DFT results

formula; space group; system; functional; remark; result; experiment
barium ruthenium oxide (BaRu2O5); R3m, rhombohedral; -; r2SCAN; -; net moment 0.45 μB/atom; -
titanium ruthenium oxide (TiRu2O6); Cmmm, orthorhombic; -; r2SCAN; -; volume 10.5 Å³/atom; -
strontium nickel oxide (SrNiO2); Cmcm, orthorhombic; -; r²SCAN+U; -; energy of formation -2.01 eV/atom; -
magnesium titanium vanadium nitride (MgTi2VN4); P2/c, monoclinic; -; r2SCAN; -; volume 9.5 Å³/atom; -
magnesium scandium oxide (MgSc2O4); Fd-3m, cubic; non-spin-polarized; r2SCAN; -; volume 11.9 Å³/atom; -
CuCr4VOS7; R3m, rhombohedral; -; r2SCAN; -; "shear modulus 37 GPa; Young's modulus 95 GPa"; -
La3Th9Sb13Te3; R3, rhombohedral; -; r²SCAN+rVV10; -; energy of formation -1.26 eV/atom; -
Sb4Te3; P-3m1, trigonal; -; r²SCAN+rVV10; -; "shear modulus 22 GPa; Young's modulus 55 GPa"; -
ZnTeO3; R-3; -; r²SCAN+rVV10; -; "density 5.47 g/cm³; cohesive energy 3.87 eV/atom"; ZnTeO3 (Pbca): density 5.31 g/cm³ (experimental, not X-ray density)
ScZr3N5; C2/m; no spin; r2SCAN; -; energy of formation -1.87 eV/atom; -
strontium tungsten phosphide (Sr3WP4); P-42_1c, tetragonal; -; r2SCAN; -; energy of formation -0.93 eV/atom; -
TiNb3Fe4Al16; P4/mmm; -; r2SCAN; -; bulk modulus 131 GPa; -
TiMnH; R3; double counting: fixed, bands: r2scan, kelvin: 600; r²SCAN+DMFT at 600 K with a fixed double counting, paramagnetic; -; "paramagnet's gap by DMFT 0.0 eV; paramagnet's largest lasting local moment along one axis by DMFT 1.31 μB; largest instantaneous local moment along one axis by DMFT 2.42 μB"; -
La2CoZn4 intermetallic; P4/nmm, tetragonal; double counting: fixed, kelvin: 600; PBEsol+DMFT at 600 K with a fixed double counting, paramagnetic; -; "paramagnet's gap by DMFT 0.0 eV; mass enhancement by DMFT 1.10; electronic heat capacity coefficient γ by DMFT, per formula unit 12.7 mJ/(mol K²); paramagnet's largest lasting local moment along one axis by DMFT 0.20 μB; largest instantaneous local moment along one axis by DMFT 1.41 μB"; -
strontium cerium selenide (SrCe2Se4); I-42d, tetragonal; (312) face; r2SCAN; may be polar; surface energy 0.68 J/m2; -
Li2Hf2IrPtAlSn; R3m; -; r²SCAN with spin-orbit coupling; -; "spin splitting at the conduction edge in r2SCAN 60 meV; linear coefficient of the conduction edge's spin splitting in r2SCAN 0.26 eV Å; share of Rashba's pattern in the conduction edge's spins in r2SCAN 90 %; share of the conduction edge's spins on one axis in r2SCAN 62 %; overall share of the conduction edge's spins on one axis in r2SCAN 50 %; valley splitting of the valence edge in r2SCAN 0.000 meV"; -